LiC6 (space group P6/mmm) by HSE06 (remark: not checked against measurements) => ρ₀λ product along a (constant mean free path approximation) 9.54 ×10⁻¹⁶ Ω m², product of bulk resistivity and electron mean free path for current along c, with constant mean free path 39.2 ×10⁻¹⁶ Ω m², directionally averaged resistivity–mean free path product, constant-λ approximation 12.8 ×10⁻¹⁶ Ω m²
amorphous Al2O3/amorphous InGaZnO4 heterostructure, O atom (bonded to 1 H at 0.99 Å, 1 Ga at 1.88 Å and 1 In at 2.23 Å; bonded to the added H; 3.8 Å into the amorphous InGaZnO4 from the interface) at interstitial H (charge +1; 4.7 Å into the amorphous InGaZnO4 from the interface) in a stack by HSE06 ΔSCF (remark: atoms' shifts narrowly missed their lab check; one small model of the interface; includes a wider rearrangement of the stack; not converged with the cell's size) => change in the same atom's O 1s binding energy on introducing the defect 1.73 eV
amorphous In-Ga-Zn oxide (In:Ga:Zn = 2:1:2), random O atom, defect-free by r²SCAN with a full core hole (remark: such values missed their lab check; a learned potential made the glass) => photon energy at which the O K-edge absorption cross-section rises to 0.25 Mb (mean of 32 sites, 1 eV broadening, calibrated on the experimental ZnO peak) 531.96 eV, lowest site-resolved O K-edge NEXAFS onset (32 sites, threshold of 0.25 Mb, spectra broadened by 1 eV and calibrated to the experimental peak of ZnO) 530.99 eV, onset energy E_onset of the O K absorption edge at 0.25 Mb (largest of 32 site values, 1 eV broadening, calibrated against the measured ZnO peak) 533.01 eV, site-to-site variation in the oxygen K-edge onset (1σ, 32 sites) 0.51 eV, ⟨E_onset⟩ of O K-edge XAS over the 4 sites bound to 2 Ga and 1 Zn (σ = 0.25 Mb, 1 eV smearing, energy scale set by the measured ZnO peak) 532.58 eV, ⟨E_onset⟩ of O K-edge XAS over the 3 sites bound to 1 Ga and 3 Zn (σ = 0.25 Mb, 1 eV smearing, energy scale set by the measured ZnO peak) 532.70 eV
HfCl4 adsorbed on H-terminated Ge(110), with one H on each top Ge atom, molecular adsorbate, areal density 0.74 nm⁻² by HSE06-D3//r²SCAN+rVV10 (remark: not checked against measurements) => energy of adsorption, negative when adsorption is favorable -0.56 eV
β-Si3N4(0001) with 6.0 OH/nm² and 6.0 NH/nm², reaction BuSH → SBu* + H* (by S-H scission, opening one of the surface's Si-N bonds; BuSH = butanethiol), 1.50 nm² periodic slab, gas held at 10 Pa by transition-state theory on HSE06-D3(BJ)//r²SCAN+rVV10 (remark: r2SCAN+rVV10 missed its lab check on sticking probabilities; a higher saddle may lie on the way; a lower path may exist; the product can fall back, so it assumes a further step that takes 1 s; the slab has a lower form; with estimated vibrations) => log10 of the net turnover frequency in s⁻¹ at 150 °C, neglecting competing reactions -26.3, log10 of the net turnover frequency in s⁻¹ at 250 °C, neglecting competing reactions -24.1, log10 of the net turnover frequency in s⁻¹ at 350 °C, neglecting competing reactions -22.6, log10 of the net turnover frequency in s⁻¹ at 450 °C, neglecting competing reactions -21.6
polar orthorhombic (Pca21) HfO2 with Ca on 3.12% of the cation sites and compensating vacancies on 1.56% of the O sites, stress-free, one quasi-random Hf31CaO63 cell, uniform polarization reversal through the tetragonal structure by HSE06 on r²SCAN+rVV10 geometries (remark: not checked against measurements) => energy barrier for polarization reversal 60.1 meV per formula unit
clean Ru(0001), reaction OctSH → C8H17S* + H* (by C-H scission; OctSH = 1-octanethiol), cell footprint 1.57 nm² by RPBE//r²SCAN+rVV10 (remark: r2SCAN+rVV10 missed its lab check on barriers) => transition-state energy relative to the separated reactants 0.84 eV
gaseous Bi(NMe2)2⁺, singlet, cation of: bis(dimethylamido)bismuth by ωB97X-D3(BJ) => Hirshfeld charge of the bismuth atom 0.79 e, Hirshfeld partial charge on each N(CH3)2 ligand 0.11 e
transition state of the gas-phase ligand exchange Ir(acac)(CO)2 + AlH3 → IrH(CO)2 + AlH2(acac), singlet path, step 1 of 2; acac: acetylacetonate by ωB97X-D3(BJ) => imaginary frequency ν‡ (absolute value) 57 cm-1, additional inter-reactant Ir–Al bond distance 2.78 Å, Mayer bond order of the additional Ir–Al bond between the two reactants 0.15, sum of Hirshfeld atomic charges Σq over the fragment from reactant 1 0.15 e
solid Fe(C5H5)2, molecular crystal, space group P21/c, 2 formula units per primitive cell by r²SCAN+rVV10//rev-vdW-DF2 (remark: the same calculation in rev-vdW-DF2 missed its lab check on differences between like compounds) => static-lattice sublimation energy 81.7 kJ/mol, molar sublimation enthalpy Δ_subH_m(298 K) 76.4 kJ/mol
beta-SiC, Fe in an interstitial position (Fe_i), charge q = 0, 2S = 2 by HSE06 (partly with r²SCAN force constants) + T-matrix and Boltzmann transport (remark: the same calculation in r2SCAN missed its lab check; leaves out scattering by the defect's spin or reorientation; may not be converged in the phonon mesh; rough, as it's largely extrapolated to long waves; from a small supercell, whose images affect the defect strongly) => phonon thermal conductivity at 300 K and a defect density of 1 × 10²¹ cm⁻³ 75.0 W/m-K
SiBCN glass (H atomic fraction 8%, model stoichiometry Si28B24N54C8H10), reaction Si-C + H2O → Si-OH + H-C of one molecule with one Si-C bond, attack on Si bonded to 3 N and 1 C, cleaving one 1.93 Å bond to C that carries 2 B and 2 Si, at 95°, 112° and 129° to that bond, site chosen for low TS energy by r²SCAN+rVV10 (remark: this method missed its lab check on reaction energies; the glass is a bond-switching model; this glass's gap and easiest reactions may be those of defects) => Δ_rE relative to the infinitely separated molecule and glass, negative if exoergic -1.32 eV
CuAu-I ordered In0.5Ga0.5As (space group P-4m2, tetragonal), Zr replacing Ga (Zr_Ga), In and Ga in alternate (001) planes (the real alloy is mostly random), charge +1, atom: Ga with 4 As at 2.45 to 2.49 Å, 4.2 Å from the defect by PBEsol ΔSCF on r²SCAN geometries (remark: such values missed their lab check, which had only other elements; one k-point can split like atoms by about 0.3 eV) => Ga 2p BE shift vs. pristine crystal 0.21 eV
ZrPd2 intermetallic (space group I4/mmm, tetragonal), structure optimized with r2SCAN by PBEsol + Boltzmann transport with a constant mean free path (remark: not checked against measurements; the lattice has imaginary phonons at 295 K in one or more functionals) => relative resistivity change in a transverse magnetic field (orbital effect, averaged over three axes, B times mean free path of 100 T nm) 0.98 %, relative resistivity change in a transverse magnetic field (orbital effect, averaged over three axes, B times mean free path of 1000 T nm) 33 %, orbital Δρ/ρ (B ∥ I, three-axis average, Bℓ = 100 T nm) 0.39 %, orbital Δρ/ρ (B ∥ I, three-axis average, Bℓ = 1000 T nm) 16 %
HfCl4/GaAs(110)-(OH,H) with one OH on every top Ga and one H on every top As, molecular adsorbate, areal density 0.74 nm⁻² by r²SCAN+rVV10 (remark: the surface is metastable, as it has a lower form; at best metastable, as a reacted form is lower in r2SCAN+rVV10) => surface preparation energy (distortion to the adsorption geometry) 0.66 eV, distortion energy of the adsorbate, E_dist,ads 1.65 eV, interaction energy between the deformed adsorbate and the deformed surface -4.04 eV, dispersion component of the adsorption energy from the nonlocal correlation functional -0.43 eV, zero-point energy change upon adsorption (ΔZPE) 0.02 eV, largest harmonic wavenumber of the adsorbed species 360 cm-1
H-passivated Si(001)-(2×1), reaction BCl3(g) + H* → BCl2* + HCl(g) (exchange with a surface group; the two bonds swap partners) at a surface Si atom, cell cross-section 2.36 nm² parallel to the surface by HSE06-D3(BJ)//r²SCAN+rVV10 (remark: not checked against measurements) => activation barrier from the adsorbed state 1.45 eV, transition-state energy relative to the separated reactants 1.10 eV, barrier for the back reaction of the adsorbed products 0.86 eV, effective energy barrier including the desorption step (largest climb from any state to any later state) 1.45 eV